Computed values

HfIr<sub>5</sub>Al<sub>4</sub> (P4/mmm, no. 123) | r2SCAN | theoretical VBM–CBM gap 0.00 eV
Co5Se8 (F-43m), (001) surface, 9.7 Å film | LDA (remark: doubtful: it includes the strain energy of another functional's geometry) | surface energy γ 0.55 J/m^2
WMo<sub>2</sub>Ru<sub>5</sub> (Fmm2, no. 42), point defect Ru<sub>Mo</sub>[0], 32-site supercell, all Δμ = 0 relative to the elemental phases | rev-vdW-DF2 (remark: doubtful: it includes the strain energy of another functional's geometry) | formation energy -0.18 eV
rutile magnesium difluoride(110), d<sub>slab</sub> = 16.4 Å | r2SCAN+D4 | IP 9.29 eV